| crystal | space group | case | functional | remark | result |
|---|---|---|---|---|---|
| CsScO2 | I-42d | - | DFT (r2SCAN) | - | K0 51 GPa |
| K2AuBi (100) | Cmcm | - | r²SCAN+rVV10 | - | surface energy per unit area 0.28 J/m² |
| BaTiS3 | Pnma | - | r²SCAN+rVV10 | - | density 4.15 g/cc; decomposition energy ΔEd (compound minus competing phases) 41 meV per atom; atomisation energy per atom 5.21 eV per atom |
| CaMn3O4 | Pmn21 | - | DFT (r2SCAN) | - | density 4.02 g/cc; atomisation energy per atom 5.08 eV per atom |
| HgNi3SbO8 | R-3m | - | r²SCAN+U | - | volume 14.3 Å3/atom |
| Mn2Be | I4/mcm | - | DFT (r2SCAN) | - | K0 93 GPa |
| LaPtPO | C2/c | - | r²SCAN+rVV10 | - | net magnetic moment μ 0.00 μB per atom |
| MgRu5 | C2/m | nonmagnetic calculation | DFT (r2SCAN) | - | density 10.25 g/cc; atomisation energy per atom 5.50 eV per atom; density of states at the Fermi energy 0.752 per eV per atom |
| Ag3ScO3 | P-1 | - | DFT (r2SCAN) | - | density 7.01 g/cc; atomisation energy per atom 4.44 eV per atom |
| Cr3NiB6 | Amm2 | - | DFT (r2SCAN) | - | ΔHf -0.33 eV per atom |
| Ba4Fe5Ga3O16 | P1 | - | hybrid DFT (HSE06) | - | volume 15.6 Å3/atom |
| Mn4SiO10 | P-421m | - | DFT (r2SCAN) | - | volume 8.9 Å3/atom |
| Al2Sn2O5 | P21/c | - | r²SCAN+rVV10 | - | ΔHf -2.47 eV per atom |
| cubic Sc2O3 | Ia-3 | - | r²SCAN+U | - | net magnetic moment μ 0.00 μB per atom |
| BiCr2O5 | P212121 | - | DFT (r2SCAN) | - | energy gain of the lowest magnetic state found (collinear or noncollinear) over the trial's own order 0.5 meV per magnetic atom; energy lowering due to spin noncollinearity with the structure frozen 0.0 meV per magnetic atom; angle between the nearest non-collinear spins 32 °; energy gain of noncollinear order over the lowest collinear state 0.5 meV per magnetic atom; energy gain of noncoplanar order over the lowest coplanar or collinear state 0.0 meV per magnetic atom; ΔE = E(FM) − E(lowest order, noncollinear included) 8 meV per magnetic atom |
| NdRuSi2 (010) | P21/m | - | DFT (r2SCAN) | - | surface energy per unit area 1.56 J/m² |
| Mg3Ta2N4 | P63/mmc | - | DFT (r2SCAN) | the magnetic order is undecided | net magnetic moment μ 0.06 μB per atom |
| Mg2NbN3 | C2/c | - | hybrid DFT (HSE06) | - | computed band-gap energy 1.25 eV |
| TiMnRu2 | Fm-3m | - | DFT (r2SCAN) | - | ΔHf -0.45 eV per atom |
| La2PdSiO6 | P212121 | - | DFT (r2SCAN) | - | density 5.92 g/cc; atomisation energy per atom 6.25 eV per atom |
| SrCoMoN3 | P21 | - | DFT (r2SCAN) | - | volume 14.0 Å3/atom |
| CrS2 | I-42d | (100) surface | r²SCAN+rVV10 | - | E_vac − EF 5.74 eV |
| Au2ScRuO6 | Pmma | - | DFT (r2SCAN) | the magnetic order is undecided | largest atomic magnetic moment 0.64 μ_B; magnetization 0.09 T; absolute spin polarisation at the Fermi level 91 %; energetic preference for ferromagnetism over the lowest-lying alternative ordering 0.0 meV per magnetic atom |
| Sb2SiTe5 | P-1 | - | r²SCAN+rVV10 | - | ΔHf -0.11 eV per atom |
| Cu3BeO4 | P42/mmc | - | r²SCANh | - | largest atomic magnetic moment 0.67 μ_B; magnetization 0.00 T; energetic preference for ferromagnetism over the lowest-lying alternative ordering -12 meV per magnetic atom |
| CuMgMnGaO4 | I-4 | start: HSE06 | DFT (HSE06) | - | HSE06 band gap before the G0W0 quasiparticle correction 1.45 eV |
| NiTeO3 | Pnma | - | r²SCAN+U | - | mass of O2 liberated in step 1 per unit mass of starting material 13.7 % |
| Rb7Li5Cd3Mn2Fe2S14 | Cm | - | hybrid DFT (HSE06) | - | computed smallest valence-to-conduction band separation at the same k-point 2.07 eV |
| Sc2SnS4 | P2/m | - | the learned potential PET-MAD, at its own relaxed structure and not DFT's | - | MLIP-relaxed volume 23.10 Å3/atom; ML-potential energy of formation for structures optimised with the same potential -1.666 eV per atom; formation energy with respect to competing phases, with relaxations and energies from the same ML interatomic potential 45 meV per atom |
| Fe2Rh3BeAl4 | P4/mmm | - | DFT (r2SCAN) | - | density 7.23 g/cc; decomposition energy ΔEd (compound minus competing phases) 65 meV per atom; atomisation energy per atom 5.11 eV per atom; density of states at the Fermi energy 0.32 per eV per atom |
| Cs4MnCl6 | P4/mnc | - | r²SCAN+U+rVV10 | - | computed band-gap energy 4.25 eV |
| Mn4Fe3Ga2 | P-1 | - | DFT (r2SCAN) | - | density 7.27 g/cc; decomposition energy ΔEd (compound minus competing phases) 83 meV per atom; atomisation energy per atom 3.68 eV per atom; density of states at the Fermi energy 0.51 per eV per atom |